Simulation summary

* silicon on the carbon site near the interface of nitrided SiO2 on 4H-SiC(11-20), 3.8 Å past interface 2 into 4H-SiC, position bonded to 4 silicon atoms: r2SCAN meta-GGA (remark: one site in one model; one charge is only metastable; the same calculation in HSE06 missed its lab check) defect level (+2/+1) above EV of 4H-SiC -0.35 eV